{"formula": "amorphous indium gallium zinc oxide with an atomic ratio of In:Ga:Zn = 5:1:6", "case": "O atom (bonded to 3 In and 1 Zn; 3.26 Å from the defect) at an O vacancy holding one H (charge -1; as H on metal; the missing O was bonded to 3 In and 1 Zn; nearest metals Zn at 1.7 Å, In at 1.9 Å, In at 2.7 Å, Zn at 3.1 Å and In at 3.2 Å)", "xc": "r2SCAN meta-GGA", "remark": "such values missed their lab check; a learned potential made the glass; metals trap two of the electrons, and in HSE06 such forms are almost never as stable as charge +1", "electric quadrupole coupling constant C_Q of the O-17 nucleus [MHz]": -1.73, "EFG asymmetry parameter η": 0.87}
{"formula": "a-InGaO (In:Ga = 2:1)", "case": "O atom (bonded to 3 In and 1 Ga; 3.58 Å from the defect) at an O vacancy (charge +2; the missing O was bonded to 3 In and 1 Ga; nearest metals In at 2.3 Å, Ga at 2.4 Å, In at 2.5 Å, In at 3.2 Å and Ga at 3.5 Å)", "xc": "HSE06 on r2SCAN geometries", "remark": "such values missed their lab check; a learned potential made the glass", "electric quadrupole coupling constant C_Q of the O-17 nucleus [MHz]": 2.79}
{"formula": "amorphous indium gallium zinc oxide with an atomic ratio of In:Ga:Zn = 10:1:1", "case": "O atom (bonded to 3 In; 3.35 Å from the defect) at interstitial H (charge -1; as H on metal; nearest metals In at 1.9 Å, In at 2.0 Å, Zn at 2.5 Å, In at 3.0 Å and In at 3.6 Å)", "xc": "r2SCAN meta-GGA", "remark": "such values missed their lab check; a learned potential made the glass; usually not the lowest form at this charge", "electric quadrupole coupling constant C_Q of the O-17 nucleus [MHz]": 5.03, "EFG asymmetry parameter η": 0.76}
{"formula": "amorphous In-Ga-Zn oxide (In:Ga:Zn = 1:4:1)", "case": "O atom (bonded to 1 In and 2 Ga; 2.32 Å from the defect) at interstitial H (charge +1; as a hydroxyl; nearest metals Ga at 2.3 Å, Ga at 2.6 Å, In at 2.7 Å, Zn at 3.0 Å and Ga at 3.2 Å)", "xc": "r2SCAN meta-GGA", "remark": "such values missed their lab check; a learned potential made the glass; the sign means little, as η is near 1", "electric quadrupole coupling constant C_Q of the O-17 nucleus [MHz]": -4.83, "EFG asymmetry parameter η": 0.98}
{"formula": "amorphous indium gallium zinc oxide with an atomic ratio of In:Ga:Zn = 3:1:2", "case": "O atom (bonded to 1 Ga and 3 Zn; 2.94 Å from the defect) at an O vacancy with one H 3.6 Å away (charge -1; as H on metal; the missing O was bonded to 3 In and 1 Ga; the metals nearest to the vacant site are Zn at 1.5 Å, Ga at 1.6 Å, In at 2.5 Å, Zn at 2.8 Å and Zn at 3.5 Å)", "xc": "HSE06 on r2SCAN geometries", "remark": "such values missed their lab check; a learned potential made the glass; it may ionize in a larger cell; metals trap two of the electrons, and in HSE06 such forms are almost never as stable as charge +1", "electric quadrupole coupling constant C_Q of the O-17 nucleus [MHz]": -4.01}
{"formula": "a-GaZnO (Ga:Zn = 2:1)", "case": "O atom (bonded to 2 Ga and 1 Zn; 3.92 Å from the defect) at an O vacancy holding two H (charge 0; as two H on metals; the missing O was bonded to 3 Ga; nearest metals Ga at 1.8 Å, Ga at 2.1 Å, Ga at 2.2 Å, Zn at 3.4 Å and Ga at 3.5 Å)", "xc": "r2SCAN meta-GGA", "remark": "such values missed their lab check; a learned potential made the glass", "electric quadrupole coupling constant C_Q of the O-17 nucleus [MHz]": 4.31, "EFG asymmetry parameter η": 0.69}
{"formula": "amorphous indium gallium zinc oxide with an atomic ratio of In:Ga:Zn = 3:1:1", "case": "O atom (bonded to 2 In and 1 Ga; 3.16 Å from the defect) at an O vacancy holding one H (charge -1; as H on metal; the missing O was bonded to 3 In and 1 Zn; nearest metals In at 2.0 Å, Zn at 2.2 Å, In at 2.3 Å, In at 2.3 Å and Ga at 3.0 Å)", "xc": "HSE06 on r2SCAN geometries", "remark": "such values missed their lab check; a learned potential made the glass; it may ionize in a larger cell; metals trap two of the electrons, and in HSE06 such forms are almost never as stable as charge +1; includes a lasting rearrangement of the glass", "electric quadrupole coupling constant C_Q of the O-17 nucleus [MHz]": 4.58}
{"formula": "a-InZnO (In:Zn = 1:2)", "case": "O atom (bonded to 1 In and 3 Zn at 1.95 to 2.26 Å), undefected host, quenched structure no. 7", "xc": "LAK on r2SCAN geometries", "remark": "such values missed their lab check; a learned potential made the glass; the sign means little, as η is near 1", "electric quadrupole coupling constant C_Q of the O-17 nucleus [MHz]": -2.65}
{"formula": "amorphous In-Zn oxide (In:Zn = 1:1)", "case": "O atom (bonded to 2 In and 3 Zn at 2.14 to 2.35 Å), defect-free, quenched sample 5", "xc": "LAK on r2SCAN geometries", "remark": "such values missed their lab check; a learned potential made the glass", "electric quadrupole coupling constant C_Q of the O-17 nucleus [MHz]": 1.68}
{"formula": "a-InZnO (In:Zn = 2:1)", "case": "O atom (bonded to 2 In and 2 Zn; 3.70 Å from the defect) at interstitial H (charge +1; as a hydroxyl; nearest metals Zn at 2.4 Å, Zn at 2.5 Å, In at 2.6 Å, Zn at 2.6 Å and Zn at 3.0 Å)", "xc": "LAK on r2SCAN geometries", "remark": "such values missed their lab check; a learned potential made the glass", "electric quadrupole coupling constant C_Q of the O-17 nucleus [MHz]": -2.54}
{"formula": "amorphous indium gallium zinc oxide with an atomic ratio of In:Ga:Zn = 2:3:1", "case": "O atom (bonded to 1 In and 2 Ga; 2.60 Å from the defect) at interstitial H (charge -1; as a hydroxyl; nearest metals Ga at 2.1 Å, Ga at 2.3 Å, In at 2.4 Å, Zn at 2.7 Å and Zn at 3.2 Å)", "xc": "LAK on r2SCAN geometries", "remark": "such values missed their lab check; a learned potential made the glass; the structure isn't a minimum in HSE06; metals trap two of the electrons, and in HSE06 such forms are almost never as stable as charge +1", "electric quadrupole coupling constant C_Q of the O-17 nucleus [MHz]": 4.77}
{"formula": "InGaZnO4 quenched into the amorphous state at 3 K ps⁻¹", "case": "O atom (bonded to 2 In and 1 Ga; to 2 In and 2 Ga without the defect; 1.45 Å from the defect) at an O vacancy (charge +2; the missing O was bonded to 2 In and 1 Ga; nearest metals In at 2.0 Å, Ga at 2.1 Å, Ga at 2.5 Å, In at 2.7 Å and Ga at 3.3 Å)", "xc": "LAK on r2SCAN geometries", "remark": "such values missed their lab check; a learned potential made the glass", "electric quadrupole coupling constant C_Q of the O-17 nucleus [MHz]": 4.47}
{"formula": "amorphous indium gallium zinc oxide with an atomic ratio of In:Ga:Zn = 1:1:2", "case": "O atom (bonded to 2 In and 2 Zn; 3.30 Å from the defect) at interstitial H (charge +1; as a hydroxyl; nearest metals Ga at 2.5 Å, In at 2.7 Å, Zn at 2.7 Å, Zn at 2.7 Å and Zn at 2.9 Å)", "xc": "HSE06 on r2SCAN geometries", "remark": "such values missed their lab check; a learned potential made the glass", "electric quadrupole coupling constant C_Q of the O-17 nucleus [MHz]": -2.50}
{"formula": "Ga2O3 in the amorphous state", "case": "O atom (of a hydroxyl; neighbours Ga at 1.82 Å (which has 4 O), Ga at 2.04 Å (4 O); H at 0.979 Å; 0.98 Å from the defect) at interstitial H (charge -1; as a hydroxyl; nearest metals Ga at 2.4 Å, Ga at 2.6 Å, Ga at 3.0 Å, Ga at 3.4 Å and Ga at 3.4 Å)", "xc": "r2SCAN meta-GGA", "remark": "such values missed their lab check; a learned potential made the glass; metals trap two of the electrons; includes a lasting rearrangement of the glass; the sign means little, as η is near 1", "electric quadrupole coupling constant C_Q of the O-17 nucleus [MHz]": 7.40, "EFG asymmetry parameter η": 0.91}
{"formula": "amorphous indium gallium zinc oxide with an atomic ratio of In:Ga:Zn = 5:1:3", "case": "O atom (bonded to 1 In, 1 Ga and 2 Zn; 2.88 Å from the defect) at interstitial H (charge -1; as H on metal; nearest metals In at 1.8 Å, In at 2.0 Å, Zn at 2.5 Å, Zn at 2.7 Å and In at 2.9 Å)", "xc": "LAK on r2SCAN geometries", "remark": "such values missed their lab check; a learned potential made the glass; usually not the lowest form at this charge", "electric quadrupole coupling constant C_Q of the O-17 nucleus [MHz]": -1.49}
{"formula": "amorphous indium gallium zinc oxide with an atomic ratio of In:Ga:Zn = 2:1:1", "case": "O atom (bonded to 3 In and 1 Zn; 2.65 Å from the defect) at an O vacancy holding one H (charge -1; as H on metal; the missing O was bonded to 1 Ga and 2 Zn; nearest metals Zn at 1.6 Å, Ga at 1.6 Å, Zn at 2.6 Å, Zn at 2.7 Å and Zn at 3.4 Å)", "xc": "r2SCAN meta-GGA", "remark": "such values missed their lab check; a learned potential made the glass; it may ionize in a larger cell; metals trap two of the electrons, and in HSE06 such forms are almost never as stable as charge +1", "electric quadrupole coupling constant C_Q of the O-17 nucleus [MHz]": 3.85, "EFG asymmetry parameter η": 0.19}
{"formula": "amorphous Ga-Zn oxide (Ga:Zn = 1:1)", "case": "O atom (bonded to 2 Ga and 2 Zn at 1.92 to 2.14 Å) (the lower in coupling of 2 such), defect-free, quenched sample 4", "xc": "LAK on r2SCAN geometries", "remark": "such values missed their lab check; a learned potential made the glass", "electric quadrupole coupling constant C_Q of the O-17 nucleus [MHz]": 1.54}
{"formula": "a-GaZnO (Ga:Zn = 1:2)", "case": "O atom (bonded to 1 Ga and 2 Zn; 2.67 Å from the defect) at an O vacancy holding one H (charge -1; as H on metal; the missing O was bonded to 1 Ga and 2 Zn; nearest metals Zn at 1.4 Å, Ga at 1.6 Å, Zn at 2.3 Å, Zn at 3.2 Å and Zn at 3.3 Å)", "xc": "LAK on r2SCAN geometries", "remark": "such values missed their lab check; a learned potential made the glass; metals trap two of the electrons, and in HSE06 such forms are almost never as stable as charge +1", "electric quadrupole coupling constant C_Q of the O-17 nucleus [MHz]": 4.39}
{"formula": "a-InZnO (In:Zn = 5:1)", "case": "O atom (bonded to 3 In; 2.61 Å from the defect) at two interstitial H from a split H2 (charge 0; as one H on metal and a hydroxyl; the metals nearest to either H are In at 1.8 Å, Zn at 2.3 Å, In at 2.6 Å, In at 2.8 Å and In at 3.2 Å)", "xc": "HSE06 on r2SCAN geometries", "remark": "such values missed their lab check; a learned potential made the glass", "electric quadrupole coupling constant C_Q of the O-17 nucleus [MHz]": 4.82}
{"formula": "a-InGaO (In:Ga = 1:5)", "case": "O atom (neighbours Ga at 1.90 Å (which has 4 O), Ga at 1.97 Å (3 O), In at 2.12 Å (6 O); 2.34 Å from the defect) at an O vacancy with one H 2.9 Å away (charge -1; as H on metal; the missing O was bonded to 4 Ga; the metals nearest to the vacant site are Ga at 1.4 Å, Ga at 1.5 Å, Ga at 2.4 Å, Ga at 3.5 Å and Ga at 3.8 Å)", "xc": "HSE06 on r2SCAN geometries", "remark": "such values missed their lab check; a learned potential made the glass; metals trap two of the electrons, and in HSE06 such forms are almost never as stable as charge +1", "electric quadrupole coupling constant C_Q of the O-17 nucleus [MHz]": 6.65, "EFG asymmetry parameter η": 0.51}
{"formula": "In2O3 in the amorphous state", "case": "O atom (bonded to 3 In; 3.05 Å from the defect) at an O vacancy (charge 0; the missing O was bonded to 3 In; nearest metals In at 1.8 Å, In at 2.0 Å, In at 2.6 Å, In at 3.5 Å and In at 3.8 Å)", "xc": "r2SCAN meta-GGA", "remark": "such values missed their lab check; a learned potential made the glass; the structure isn't a minimum in HSE06", "electric quadrupole coupling constant C_Q of the O-17 nucleus [MHz]": 5.69, "EFG asymmetry parameter η": 0.08}
{"formula": "a-InGaO (In:Ga = 3:1)", "case": "O atom (bonded to 3 In and 1 Ga; 3.51 Å from the defect) at interstitial H (charge -1; as a hydroxyl; nearest metals Ga at 2.3 Å, In at 2.6 Å, In at 2.8 Å, Ga at 3.0 Å and In at 3.3 Å)", "xc": "r2SCAN meta-GGA", "remark": "such values missed their lab check; a learned potential made the glass; the structure isn't a minimum in HSE06; it may ionize in a larger cell; metals trap two of the electrons, and in HSE06 such forms are almost never as stable as charge +1; includes a lasting rearrangement of the glass", "electric quadrupole coupling constant C_Q of the O-17 nucleus [MHz]": -3.24, "EFG asymmetry parameter η": 0.72}
{"formula": "a-GaZnO (Ga:Zn = 5:1)", "case": "O atom (bonded to 3 Ga; 3.02 Å from the defect) (the lower in coupling of 2 such) at an O vacancy with one H 2.0 Å away (charge -1; as H on metal; the missing O was bonded to 3 Ga; the metals nearest to the vacant site are Ga at 1.2 Å, Ga at 1.5 Å, Ga at 2.9 Å, Ga at 3.3 Å and Ga at 3.5 Å)", "xc": "r2SCAN meta-GGA", "remark": "such values missed their lab check; a learned potential made the glass; metals trap two of the electrons; includes a lasting rearrangement of the glass", "electric quadrupole coupling constant C_Q of the O-17 nucleus [MHz]": 5.49, "EFG asymmetry parameter η": 0.42}
{"formula": "a-InGaO (In:Ga = 1:2)", "case": "O atom (bonded to 1 In and 2 Ga at 1.88 to 2.15 Å), undefected host, quenched structure no. 3", "xc": "r2SCAN with semicore states", "remark": "such values missed their lab check; a learned potential made the glass; the sign means little, as η is near 1", "electric quadrupole coupling constant C_Q of the O-17 nucleus [MHz]": 5.03}